DFT results

[r2SCAN-D4/SMD//B3LYP-D4 with 12 explicit outer waters] the aqueous half-reaction [CuF(H2O)5]²⁺ + e⁻ ⇌ [CuF(H2O)5]⁺ (remark: the method's mean absolute error on like measurements is 0.30 V; a species often fell apart among outer waters): standard reduction potential vs SHE = 1.82 V
[PBE0-D3(BJ)/SMD//B3LYP-D4 with 12 explicit outer waters] the aqueous half-reaction [TiOF(OH)3]²⁻ + H⁺ + e⁻ ⇌ [TiF(OH)4]²⁻ (remark: the method's mean absolute error on like measurements is 0.19 V): standard reduction potential vs SHE = -0.64 V
[PBE0-D3(BJ)/SMD//B3LYP-D4 with no outer waters] aqueous [GeF2(OH)4]²⁻/[GeOF2]²⁻ couple (2 H⁺ and 2 e⁻ consumed, 3 H2O released) (remark: the same calculation in ωB97M-V/SMD missed its lab check; the method's mean absolute error on like measurements is 0.38 V): standard reduction potential vs SHE = -0.38 V
[r2SCAN-D4/SMD//B3LYP-D4 with 12 explicit outer waters] the aqueous half-reaction [TiOCl3(H2O)2]⁻ + e⁻ ⇌ [TiCl3(OH)2(H2O)]²⁻ (remark: the method's mean absolute error on like measurements is 0.30 V): standard reduction potential vs SHE = -0.73 V